Computed values

We ran DFT-HSE06 on a substitutional Ir impurity at the Ge site in ordered GeSe₀.₇₅S₀.₂₅ (P1̄, No. 2) (an ordered alloy, on the 2i site with 1 S + 2 Se neighbours at a mean 2.53 Å) and found that its shortest Ir–Ge separation, defect charge -2 is 2.44 Å, its off-center distance of the Ir dopant, charge state -2 is 0.88 Å, its shortest Ir–Ge separation, defect charge -3 is 2.40 Å and its off-center distance of the Ir dopant, charge state -3 is 0.86 Å.